Computed values

## MgSr2B2O6 in C2/m, (100) surface plane, 8.0 Å thick film
PBE results
CBM depth below vacuum: 1.2 eV

## delta-GaSe in P6_3mc, 2D sheet, 3 layers thick
PBEsol+D3(BJ) results
CBM depth below vacuum: 3.9 eV
lab value: GaSe (phase not stated): electron affinity = 3.35 eV

## La4N2Se3 in Pnnm, (100) surface plane, 10.8 Å thick film
HSEsol results
CBM depth below vacuum: 3.3 eV

## TaNaN2 in R-3m, (11-20) surface plane, 6.2 Å thick film
HSE06@PBE results
CBM depth below vacuum: 1.9 eV

## SnSSe in Imma, (110) surface plane, 10.6 Å thick film
r2SCAN results
CBM depth below vacuum: 5.2 eV

## InGa4P3As2 in Cm, (010) surface, 4.0 Å film
LDA results
CBM depth below vacuum: 3.9 eV

## orthorhombic MgSiN2 in Pna2_1, (100) surface plane, 13.3 Å thick film
PBE results
CBM depth below vacuum: 2.6 eV

## NbScSi2 in Pmn2_1, (100) surface plane, 3.7 Å thick film
rVV10 results
CBM depth below vacuum: 4.2 eV

## Bi2O2Se in I4/mmm, (101) surface plane, 11.2 Å thick film
revPBE results
CBM depth below vacuum: 3.1 eV

## KLaTi2O6 in I-42m, (100) surface, 5.5 Å film
PBEsol results
CBM depth below vacuum: 2.0 eV

## orthorhombic Ta3N5, (010) surface plane, 10.2 Å thick film
WC results
CBM depth below vacuum: 4.7 eV

## Sn3S2Se4 in Cm, 2D sheet, 2 layers thick
LDA results
remark: doubtful
CBM depth below vacuum: 5.3 eV

## Li2CuO2 in Immm, (010) surface, 7.4 Å film
PBE results
CBM depth below vacuum: 2.7 eV

## 4H-SiC, (10-10) surface plane, 8.0-Å-thick slab passivated with hydrogen
r2SCAN results
CBM depth below vacuum: 2.1 eV

## CuBiSeO in P4/nmm, (100) surface plane, 7.8 Å thick film
LDA results
CBM depth below vacuum: 4.1 eV

## AlScN2 in P3m1, (11-20) surface plane, 10.0 Å thick film
WC results
CBM depth below vacuum: 2.0 eV

## MnCdBrCl3, 2D sheet
PBEsol results
remark: doubtful
CBM depth below vacuum: 4.4 eV

## rhombohedral In2O3, (0001) surface plane, 9.7 Å thick film
PBE+D3(BJ) results
CBM depth below vacuum: 4.8 eV
lab value: In2O3 (Ia-3): electron affinity = 4.5 eV

## BiSbSe3 in R3m, 2D sheet, 1 monolayer
r2SCAN results
remark: doubtful
CBM depth below vacuum: 4.8 eV

## BiSbTe3, 2D sheet
PBE+D3(BJ) results
CBM depth below vacuum: 4.3 eV

## hexagonal BiNa3 in P6_3/mmc, (0001) surface plane, 14.4 Å thick film
WC results
CBM depth below vacuum: 2.7 eV

## KAlTe2 in I4/mcm, (101) surface, 8.0 Å film
PBEsol results
CBM depth below vacuum: 2.8 eV

## AlGa4N5 in I-4, (100) surface plane, 10.6 Å thick film
PBE results
CBM depth below vacuum: 5.5 eV

## wurtzite BN, (10-10) surface plane, 19.9 Å thick film
r2SCAN results
CBM depth below vacuum: 2.3 eV
lab value: BN (cubic, F-43m): electron affinity = -0.3 eV

## GaAl4PSb4 in R3m, (11-20) surface, 4.3 Å film
PBE results
CBM depth below vacuum: 3.5 eV

## Al3N2As, (100) film, about 10 Å thick (on the ordered crystal's own axes)
PBE+D4 results
CBM depth below vacuum: 3.9 eV

## antifluorite SnMg2 in Fm-3m, (111) surface plane, 15.6 Å thick film
PBEsol+D3(BJ) results
CBM depth below vacuum: 3.2 eV

## Cd5Se2Te3 in I-4m2, (100) surface plane, 9.0 Å thick film
PBEsol+D3 results
CBM depth below vacuum: 4.0 eV

## monoclinic GaInO3, (100) surface plane, 19.4 Å thick film
PBE results
CBM depth below vacuum: 5.0 eV

## ferruccite (NaBF4) in Cmcm, (001) surface plane, 13.8 Å thick film
HSE06@PBE results
CBM depth below vacuum: 1.0 eV

## Cd3ZnSSe3 in Cm, (010) surface, 10.4 Å film
PBEsol results
CBM depth below vacuum: 4.3 eV

## ZnO, (100) film, about 11 Å thick
r2SCAN results
CBM depth below vacuum: 4.3 eV